Computed values

TmCu3Ag2 (R3m) was studied in DFT-r2SCAN, where its ΔEf equals -0.19 eV atom⁻¹. Within DFT-r2SCAN, CaAu (No. 63) is found to have a ΔEf of -0.85 eV atom⁻¹. Within DFT-PBE, Ag₂Te (No. 11) is found to have a ΔEf of 0.06 eV atom⁻¹. In the lab, Ag2Te (orthorhombic) shows a formation enthalpy of -36 kJ/mol (298 K). Within r2SCAN+U, Li₅Fe₂O₈ (No. 3) is found to have a ΔEf of -1.59 eV atom⁻¹. Within DFT-r2SCAN, SrCeN₂ (No. 160) is found to have a ΔEf of -1.32 eV atom⁻¹. LuSBr (Pmmn) was studied in rev-vdW-DF2, where its ΔEf equals -2.01 eV atom⁻¹. Within DFT-r2SCAN, Bi₂Ga₄O₉ (No. 55) is found to have a ΔEf of -1.84 eV atom⁻¹. cubic BaFeO₃ was studied in r2SCAN+U, where its ΔEf equals -2.16 eV atom⁻¹.